{"formula": "Bi3GaAl2Rb3H3", "sg": "R3", "xc": "r²SCAN", "direction-averaged hole mass mh (harmonic mean) [mₑ]": 0.095, "highest zone-center phonon frequency of the computed cell [cm⁻¹]": 1614, "mixing energy relative to RbGaBiH and RbAlBiH in the P3m1 structure [meV atom⁻¹]": 1.933}
{"formula": "ordered LiVSe2.5S0.5", "sg": "P1", "xc": "GGA-PBEsol", "remark": "doubtful: it relaxed to a cell whose proportions differ from the given one's by over 8%", "direction-averaged hole mass mh (harmonic mean) [mₑ]": 1.145, "Voigt–Reuss–Hill shear modulus [GPa]": 5.26, "Hill Young's modulus EH [GPa]": 14.50, "highest zone-center phonon frequency of the computed cell [cm⁻¹]": 537.2, "mixing energy relative to LiVSe3 and LiVS3 in the Cm structure [meV atom⁻¹]": 5.139, "ν (Hill average)": 0.377}
{"formula": "Al2AgO3Cl", "sg": "Cm", "xc": "optB88-vdW", "remark": "doubtful", "direction-averaged hole mass mh (harmonic mean) [mₑ]": 1.087}
{"formula": "ordered ZnS0.8Te0.2", "sg": "I-4", "xc": "r²SCAN", "direction-averaged hole mass mh (harmonic mean) [mₑ]": 0.382}
{"formula": "HfLiNO", "sg": "Pmmn", "xc": "GGA-PBEsol", "remark": "doubtful", "direction-averaged hole mass mh (harmonic mean) [mₑ]": 0.424}
{"formula": "CaLiBN2", "sg": "I-4m2", "xc": "HSE", "remark": "doubtful", "direction-averaged hole mass mh (harmonic mean) [mₑ]": 2.974}
{"formula": "BiAgK2Rb3Sb", "sg": "R3m", "xc": "GGA-PBEsol", "remark": "doubtful", "direction-averaged hole mass mh (harmonic mean) [mₑ]": 0.872}
{"formula": "ReLi2Br6", "sg": "R-3", "xc": "optB86b-vdW", "remark": "not the ground state; doubtful", "direction-averaged hole mass mh (harmonic mean) [mₑ]": 2.052}
{"formula": "PtSn2HfS8", "sg": "C2/m", "xc": "GGA-PBEsol", "remark": "doubtful", "direction-averaged hole mass mh (harmonic mean) [mₑ]": 0.924}
{"formula": "Ag2MgGeS4", "sg": "I-4", "xc": "SG4", "remark": "doubtful", "direction-averaged hole mass mh (harmonic mean) [mₑ]": 0.675}
{"formula": "ZrAuAl", "sg": "F-43m", "xc": "GGA-PBEsol", "direction-averaged hole mass mh (harmonic mean) [mₑ]": 0.247, "Voigt–Reuss–Hill shear modulus [GPa]": 57.54, "Hill Young's modulus EH [GPa]": 150.2, "c11 [GPa]": 191.3, "c12 [GPa]": 96.91}
{"formula": "SnPbK2Cl6", "sg": "R3", "xc": "r²SCAN", "direction-averaged hole mass mh (harmonic mean) [mₑ]": 0.676}
{"formula": "BiScS3", "sg": "P21/m", "xc": "r²SCAN", "direction-averaged hole mass mh (harmonic mean) [mₑ]": 0.674}
{"formula": "GaYNa2S4", "sg": "I-4", "xc": "r2SCAN+D3(BJ)", "remark": "doubtful: it relaxed to a cell whose proportions differ from the given one's by over 8%", "direction-averaged hole mass mh (harmonic mean) [mₑ]": 2.201}
{"formula": "Sr5MgS6", "sg": "C2/m", "xc": "r²SCAN", "direction-averaged hole mass mh (harmonic mean) [mₑ]": 0.563}
{"formula": "Na2SiGeH6", "sg": "Pm", "xc": "GGA-PBEsol", "direction-averaged hole mass mh (harmonic mean) [mₑ]": 0.754, "Voigt–Reuss–Hill shear modulus [GPa]": 9.82, "Hill Young's modulus EH [GPa]": 24.51, "ν (Hill average)": 0.248, "polycrystalline longitudinal elastic wave velocity vl [km s⁻¹]": 3.843}
{"formula": "TlZnAs3O6", "sg": "R3", "xc": "OFR2", "direction-averaged hole mass mh (harmonic mean) [mₑ]": 1.159}
{"formula": "ZnBeTe2", "sg": "Pmc21", "xc": "GGA-PBEsol", "direction-averaged hole mass mh (harmonic mean) [mₑ]": 0.320, "Voigt–Reuss–Hill shear modulus [GPa]": 30.59, "Hill Young's modulus EH [GPa]": 77.42, "total energy with respect to the P-4m2 structure [meV atom⁻¹]": -1.88, "ν (Hill average)": 0.266}
{"formula": "NbLiSO6", "sg": "R3", "xc": "GGA-PBEsol", "direction-averaged hole mass mh (harmonic mean) [mₑ]": 2.693, "Voigt–Reuss–Hill shear modulus [GPa]": 127.5, "Hill Young's modulus EH [GPa]": 299.8, "c11 [GPa]": 302.2, "c12 [GPa]": 32.91, "c13 [GPa]": 99.51}
{"formula": "Li2MgSiSe4", "sg": "Pmn21", "xc": "GGA-PBEsol", "remark": "doubtful", "direction-averaged hole mass mh (harmonic mean) [mₑ]": 1.204}
{"formula": "Li6Br2ICl3", "sg": "P1", "xc": "r2SCAN+D3(BJ)", "remark": "doubtful", "direction-averaged hole mass mh (harmonic mean) [mₑ]": 2.059}
{"formula": "Si7C5", "sg": "P31m", "xc": "LDA", "direction-averaged hole mass mh (harmonic mean) [mₑ]": 0.609, "Voigt–Reuss–Hill shear modulus [GPa]": 148.2, "Hill Young's modulus EH [GPa]": 353.6, "highest zone-center phonon frequency of the computed cell [cm⁻¹]": 813.7, "enthalpy of mixing ΔH_mix with respect to pure P63/mmc silicon and P63/mmc carbon [meV atom⁻¹]": -53.19, "ν (Hill average)": 0.193}
{"formula": "PbSrO2", "sg": "Pmc21", "xc": "r2SCAN+rVV10", "direction-averaged hole mass mh (harmonic mean) [mₑ]": 0.407, "highest zone-center phonon frequency of the computed cell [cm⁻¹]": 377.9}
{"formula": "Al2Se2Te", "sg": "I41md", "xc": "HLE17", "direction-averaged hole mass mh (harmonic mean) [mₑ]": 2.171}
{"formula": "RbCsTe", "sg": "P4/nmm", "xc": "GGA-PBEsol", "remark": "doubtful", "direction-averaged hole mass mh (harmonic mean) [mₑ]": 2.361}
{"formula": "PoAlGaTe4", "sg": "I-4", "xc": "GGA-PBEsol", "remark": "doubtful", "direction-averaged hole mass mh (harmonic mean) [mₑ]": 0.881}
{"formula": "BeCd3Te2Se2", "sg": "Cmm2", "xc": "PBEsol+D3(BJ)", "direction-averaged hole mass mh (harmonic mean) [mₑ]": 0.531, "Voigt–Reuss–Hill shear modulus [GPa]": 18.38, "Hill Young's modulus EH [GPa]": 49.67, "highest zone-center phonon frequency of the computed cell [cm⁻¹]": 452.3, "ν (Hill average)": 0.351, "polycrystalline longitudinal elastic wave velocity vl [km s⁻¹]": 3.693}
{"formula": "potassium hexabromohafnate", "sg": "C2/m", "xc": "r²SCAN", "remark": "doubtful", "direction-averaged hole mass mh (harmonic mean) [mₑ]": 1.513}
{"formula": "ordered Hf0.25Ti0.75RhAs", "sg": "P-43m", "xc": "SOGGA11", "direction-averaged hole mass mh (harmonic mean) [mₑ]": 0.489, "Voigt–Reuss–Hill shear modulus [GPa]": 61.01, "Hill Young's modulus EH [GPa]": 162.1, "highest zone-center phonon frequency of the computed cell [cm⁻¹]": 278.6, "mixing energy relative to TiRhAs and HfRhAs in the F-43m structure [meV atom⁻¹]": 6.651, "ν (Hill average)": 0.329}
{"formula": "AlIrOsZr", "sg": "F-43m", "xc": "GGA-PBEsol", "direction-averaged hole mass mh (harmonic mean) [mₑ]": 0.128, "Voigt–Reuss–Hill shear modulus [GPa]": 119.5, "Hill Young's modulus EH [GPa]": 306.5, "c11 [GPa]": 389.8, "c12 [GPa]": 158.6}
{"formula": "ZnBa2F6", "sg": "P-3m1", "xc": "GGA-PBEsol", "remark": "doubtful", "direction-averaged hole mass mh (harmonic mean) [mₑ]": 3.084}
{"formula": "magnesium tin nitride", "sg": "I-42d", "xc": "LDA", "direction-averaged hole mass mh (harmonic mean) [mₑ]": 0.382}